DFT results

At the ωB97X-D3(BJ) level, gaseous AlH2Cl (name: chlorodihydridoaluminium) shows a harmonic wavenumber (mode 1 of 6 in ascending order) of 518 cm-1, a harmonic wavenumber (mode 2 of 6 in ascending order) of 535 cm-1, a harmonic wavenumber (mode 3 of 6 in ascending order) of 614 cm-1, a harmonic wavenumber (mode 4 of 6 in ascending order) of 793 cm-1, a harmonic wavenumber (mode 5 of 6 in ascending order) of 1989 cm-1 and a harmonic wavenumber (mode 6 of 6 in ascending order) of 1999 cm-1.

At the r2SCAN+rVV10 level, CH2 adsorbed on amorphous SiO2 with 4.1 OH per nm² (coverage 0.69 per nm², intact) (remark: one small patch, and a learned potential made the glass; the surface is metastable, as it has a lower form; at best metastable, as a reacted form is lower in r2SCAN+rVV10) shows a shortest nonbonded distance from adsorbate H to surface O of 2.46 Å and a largest change in C-H bond length on adsorption of 0.002 Å.

According to ωB97M-V with measured sublimation enthalpies, the reaction Mo(PhEt)2(g) + 2 chd(g) → Mo(s) + 2 cyclo[C(CHCH2)CHCHCHCHCH](g) + 2 cyclo[CH2CH2CH2CH2CHCH](g) (PhEt: ethylbenzene, chd: 1,3-cyclohexadiene) (remark: this method missed its lab check) has a reaction enthalpy at 298 K of -1.84 eV.

According to PBE0-D3(BJ)//ωB97X-D3(BJ), the vapor-phase oxidative addition reaction between Ir(acac)(CO) and HCl yielding IrH(acac)Cl(CO) (acac: acetylacetonate) (remark: the same calculation in ωB97M-V missed its lab check on transition metals' reaction enthalpies) has a reaction enthalpy at 298 K of -203.4 kJ/mol.

At the DFT-r2SCAN level, an O atom (bonded to 1 In and 2 Ga; 3.63 Å from the defect) at an O vacancy holding two H (charge 0; as two H on metals; the missing O was bonded to 2 Ga and 2 Zn; nearest metals Ga at 1.8 Å, Zn at 2.1 Å, Ga at 2.7 Å, Zn at 2.7 Å and Zn at 3.6 Å) in a-InGaZnO4 at a low density of 5.24 g/cm³ (remark: such values missed their lab check; a learned potential made the glass; includes a lasting rearrangement of the glass) shows a quadrupole coupling C_Q of ¹⁷O of 4.99 MHz and a field-gradient asymmetry η of 0.27.

At the DFT-PBEsol level, the monoclinic P21/c phase of Hf0.5Zr0.5O2 with 3.12% uncompensated vacancies on the O sublattice (stress-free, one quasi-random Hf16Zr16O62 cell) (remark: not checked against measurements) shows a mean static permittivity (at fixed strain) of 19.8, a mean optical permittivity of 5.66, a lowest principal static permittivity (at fixed strain) of 16.2, a middle principal static permittivity (at fixed strain) of 20.3 and a highest principal static permittivity (at fixed strain) of 22.9.

According to DD-PBE0 on HSE06 geometries, O on C's site next to a vacancy of Si in 4H-SiC (P63mc) (4H polytype, charge 0, spin 1, on the hexagonal site of C and the quasi-cubic site of Si, about Cs symmetry, nucleus: C with 3 Si at 1.82 to 1.84 Å, with the most spin, mean of 2 alike) has an isotropic ¹³C hyperfine coupling a of 57.4 MHz, an axial ¹³C hyperfine coupling b (A∥ = a + 2b) of 24.0 MHz and a net spin on the atom (in its Voronoi cell) of 0.553 electrons.

At the binary-encounter-Bethe (BEB) theory on Hartree-Fock orbitals with an ωB97M-V threshold level, gaseous FeH2 (name: iron dihydride) (remark: not checked against measurements; Hartree-Fock's electronic state may differ from DFT's) shows a peak total electron-impact ionization cross section of 4.47 Å² and an electron energy at the peak of the ionization cross section of 64 eV.

At the r2SCAN molecular dynamics level, the recoil ejection of NH from the surface of β-Si3N4(0001) with 6.0 F and 6.0 NH per nm² (kick 50° from the outward normal at a random open azimuth to the group NH as a whole, which has 2 N-Si bonds to the surface and whose N lies 1.32 Å below the highest atom, 1.50 nm² cell at 0 K, one trajectory after a recoil of 11.63 eV) shows a magnetic moment within the NH's atomic spheres (at 7.16 fs) of 0.00 μB, a magnetic moment within the NH's atomic spheres (at 19.71 fs) of 1.05 μB, a magnetic moment within the NH's atomic spheres (at 43.71 fs) of 1.23 μB, a magnetic moment within the NH's atomic spheres (at 64.84 fs) of 1.25 μB, a magnetic moment within the NH's atomic spheres (at 80.56 fs) of 1.26 μB and a magnetic moment within the NH's atomic spheres (at 94.06 fs) of 1.26 μB.

According to optB88-vdW on rev-vdW-DF2 geometries, an ordered monolayer of the alkene C14H12 (Si-H* + R-CH=CH2 → Si-CH2CH2R*, R = biphenyl-4-yl) on H-passivated Si(111) surface with one H per top-layer Si (3.91 molecules per nm², 2 per cell) (remark: not checked against measurements) has a reaction energy per molecule (from the uncoated surface and the gas, negative if favourable) of -2.29 eV.

According to PBEsol + Boltzmann transport with a constant relaxation time, Al2Ca3Ge2 (Immm) (r2SCAN structure, axes a < b < c) (remark: the same calculation in r2SCAN missed its lab check on Hall coefficients for a constant mean free path; a component's sign depends on the scattering that is assumed; so anisotropic that a polycrystal's value can lie far from the mean) has an ordinary weak-field Hall coefficient at 295 K (negative if electron-like) (field along a) of 2.71 ×10⁻¹⁰ m³/C, an ordinary weak-field Hall coefficient at 295 K (negative if electron-like) (field along b) of -1.64 ×10⁻¹⁰ m³/C, an ordinary weak-field Hall coefficient at 295 K (negative if electron-like) (field along c) of 4.71 ×10⁻¹⁰ m³/C and an ordinary weak-field Hall coefficient at 295 K (negative if electron-like) (averaged over directions) of 1.93 ×10⁻¹⁰ m³/C.

According to LC-ωPBE-D3(BJ)/SMD//B3LYP-D4, aqueous Si–O hydrolysis (cluster: SiF3-OSiH3, model for: SiO2, reagent: H2O, assisting species: H3PO4) (3 further explicit waters, etchant at 1 mol/L, associative path) (remark: this method missed its lab check; in ωB97M-V/SMD it lies below a neighboring minimum, so is no barrier from that side) has a Gibbs energy of the second transition state relative to the separated reactants (H transfer, 25 °C) of 11.3 kJ/mol and a Gibbs energy of the third transition state relative to the separated reactants (H transfer, 25 °C) of 19.4 kJ/mol.